Calculated properties

We ran PBEsol on CoCu3Al2 [R-3m] and found that its formation energy from the elements is 0.2 eV atom⁻¹.
We ran r²SCAN on a neutral hafnium-site vacancy (V_Hf) in rock-salt hafnium(III) nitride [Fm-3m, #225] (in the nitrogen-rich limit, using a cell of 32 atoms) (remark: doubtful: it includes the strain energy of another functional's geometry) and found that its ΔEf is -2.2 eV.